formula & space group & system & theory & remark & surface energy [J/m²] \\
\hline
(100) Hf4Fe surface & I4/m, tetragonal & 11.5 Å thick film & PET-OMat-S (machine-learned potential) & - & 1.67 \\
FrCrSe2 & R3m & (11-20) surface, 7.7 Å film & r2SCAN+SOC & - & 0.28 \\
(100) RbAgHgTe2 surface & C2/m, monoclinic & 13.7 Å thick film & mBEEF & doubtful: it includes the strain energy of another functional's geometry & 0.13 \\
(11-20) Zr4CN3 surface & P-3m1, trigonal & 8.0 Å thick film & DFT (LDA) & doubtful: it includes the strain energy of another functional's geometry & 3.01 \\
CsC2N5 & C2/c & (001) surface, 9.0 Å film & DFT (LDA) & doubtful: it includes the strain energy of another functional's geometry & 0.16 \\
(110) Fr5Br2I3 surface & C2/m, monoclinic & 5.1 Å thick film & DFT-PBEsol & - & 0.16 \\
(100) K2CdSnS4 surface & C2, monoclinic & 17.7 Å thick film & mBEEF & doubtful: it includes the strain energy of another functional's geometry & 0.28 \\
(010) Rh5Cu surface & C2/m, monoclinic & 7.5 Å thick film & DFT-r2SCAN & - & 2.46 \\
(100) Sr2InSn surface & P2_1/m, monoclinic & 12.5 Å thick film & DFT-PBEsol & - & 0.71 \\
Sr3MgIn & Cmcm & (010) surface, 11.0 Å film & r2SCAN+SOC & - & 0.34 \\
(101) PtAuSn4 surface & P4/mmm, tetragonal & 3.8 Å thick film & PET-MAD-S 1.6 (machine-learned potential) & - & 0.53 \\
InGa2P2Sb & Cm & (010) surface, 6.2 Å film & DFT-HSE06 & - & 0.66 \\
(10-10) In3Ga4Ge2 surface & P-62m, hexagonal & 6.3 Å thick film & DFT-PBEsol & - & 0.54 \\
(10-10) Mn5Ni surface & P-62m, hexagonal & 14.8 Å thick film & MACE-MPA-0 (machine-learned potential) & - & 2.39 \\
(100) CsRbBr2F2 surface & I4mm, tetragonal & 6.2 Å thick film & r2SCAN+D3(BJ) & - & 0.38 \\
(100) Sc2Ni2In surface & P4/mbm, tetragonal & 3.5 Å thick film & DFT (LDA) & doubtful: it includes the strain energy of another functional's geometry & 1.71 \\
(100) LaSnSe surface & P4/nmm, tetragonal & 12.5 Å thick film & DFT-r2SCAN & - & 0.90 \\
CsKPdH2 & I4mm & (110) surface, 9.0 Å film & DFT-HSE06 & - & 0.14 \\
(11-20) Co3Al surface & P-6m2, hexagonal & 6.4 Å thick film & WC & doubtful: it includes the strain energy of another functional's geometry & 2.74 \\
MgCd3SSe3 & Cm & (010) surface, 4.2 Å film & DFT-HSE06 & - & 0.28 \\
(010) Cs2In2As2O surface & C2/m, monoclinic & 10.8 Å thick film & HSE12 & doubtful: it includes the strain energy of another functional's geometry & 0.44 \\
(110) Rh5Zn4Si surface & P4/mmm, tetragonal & 8.3 Å thick film & DFT-r2SCAN & - & 1.83 \\
(100) WPt5 surface & Cmmm, orthorhombic & 3.9 Å thick film & DFT-HSE06 & doubtful: it includes the strain energy of another functional's geometry & 2.13 \\
(110) MgHf2In3 surface & P4/mmm, tetragonal & 8.8 Å thick film & DFT-PBEsol & - & 1.19 \\